Computed values

InP in F-43m, Ga on In's site at the P core of the 30° Shockley partial, Burgers vector 1/6⟨112⟩, line along ⟨110⟩, glide plane (111), core structure: glide set, with its core atoms paired along the line, one defect per 16.7 Å of line
functional: r²SCAN
remark: this method missed its lab check in Si
defect–dislocation binding energy for q = 0, positive for attraction: 0.15 eV

SiC (silicon carbide) in F-43m, Sn_Si substitutional defect at a 90° Shockley partial with C core, Burgers vector 1/6⟨112⟩, line along ⟨110⟩, glide plane (111), core structure: glide set, with the double-period reconstruction, one defect per 12.3 Å of line
functional: r²SCAN
remark: this method missed its lab check in Si
segregation energy to the dislocation with E_F at VBM + 0.52 eV, sign chosen so that positive means attraction: 1.02 eV
segregation energy to the dislocation with E_F at VBM + 1.72 eV, sign chosen so that positive means attraction: 1.02 eV